DFT results

Compound; Symmetry; System; Method; Remark; Result
orthorhombic PdSi; Pnma, #62; MnP structure with b < a < c, under uniaxial tensile stress in the [100] direction; RPBE; -; "true stress at 1% tensile strain 1.28 GPa; true stress at 2.5% tensile strain 2.37 GPa; true stress at 5% tensile strain 5.18 GPa; true stress at 7.5% tensile strain 7.00 GPa; true stress at 10% tensile strain 8.54 GPa; true stress at 12.5% tensile strain 10.1 GPa"
the aqueous cleavage of the Si-H bond of SiH(SiH3)2-H (a cluster model of silicon) by HF; -; 4 further explicit waters, etchant at 1 mol/L, associative path; ωB97M-V/SMD//B3LYP-D4; this method missed its lab check; "gas-phase electronic energy term in the Gibbs free energy barrier ΔG‡ at 25 °C 53.3 kJ/mol; solvation contribution to the Gibbs free energy of activation (implicit solvent, 25 °C) -12.2 kJ/mol; zero-point energy contribution to the Gibbs free energy of activation at 25 °C -4.4 kJ/mol; thermal contribution to the activation enthalpy (excluding zero-point energy) at 25 °C 0.8 kJ/mol; contribution of the entropy of activation to ΔG‡ at 25 °C (−TΔS‡) 49.9 kJ/mol"
HfS2:N (space group P-3m1) with N substituting 1.04% of S, [N_S] = 3.1×10²⁰ cm⁻³; -; bulk van der Waals crystal, ordered neutral dopants, lattice fixed at undoped-host r2SCAN+rVV10 values, 3m site; r2SCAN+rVV10; not checked against measurements; "mean nearest-neighbour distance of nitrogen 2.038 angstrom; displacement of the N atom from its ideal lattice site 0.67 angstrom; mean nearest-neighbour distance at the substitution site in the pristine host 2.539 angstrom"
indium zinc oxide (amorphous, 1 In per 2 Zn); -; "O atom (neighbours Zn at 1.96 Å (which has 4 O), Zn at 1.99 Å (4 O), Zn at 1.99 Å (5 O), In at 2.19 Å (4 O); 2.51 Å from the defect) at an O vacancy with one H 2.9 Å away (charge -1; as H on metal; the missing O was bonded to 1 In and 3 Zn; the metals nearest to the vacant site are Zn at 1.5 Å, Zn at 1.6 Å, Zn at 1.9 Å, In at 2.7 Å and In at 2.9 Å)"; r2SCAN ΔSCF; "not checked against measurements; a learned potential made the glass; metals trap two of the electrons, and in HSE06 such forms are almost never as stable as charge +1; without the cell's charged background, about 0.2 eV higher per unit of positive charge"; O 1s binding energy relative to the average for oxygen in the defect-free film -0.03 eV
reaction TiO(CH3CH(CH3)O)* → Ti(CH3CH(CH3)O)* + O* on N/Ti-terminated TiN(100); -; -; RPBE//rev-vdW-DF2; -; transition-state energy relative to the adsorbed reactant 2.40 eV
solid Sn3(Me)6S3; -; crystal of discrete molecules, P43212, 4 f.u. per primitive cell; r2SCAN+rVV10//rev-vdW-DF2; "the same calculation in rev-vdW-DF2 missed its lab check on differences between like compounds; melting and decomposition are ignored"; "log10 of the vapor pressure in Pa at 25 °C -3.1; log10 of the vapor pressure in Pa at 75 °C -0.1; log10 of the vapor pressure in Pa at 125 °C 2.1; log10 of the vapor pressure in Pa at 175 °C 3.7; sublimation point at 1 Torr 400 K"
(CH2)_N in free-standing monolayer h-BN; -; -; HSE06 hybrid DFT; "the same atoms are lower as another defect; not checked against measurements"; formation energy when neutral (from graphite, H2 gas and N2 gas) 4.94 eV
C2H6/ScSi(010) (Sc/Si-terminated, axis convention c < a < b); -; -; RPBE//rev-vdW-DF2; the same calculation in rev-vdW-DF2 missed its lab check; "adsorption energy E_ads (negative = bound) 0.07 eV; formation energy (reference species: CH4(g), H2(g)) 0.90 eV"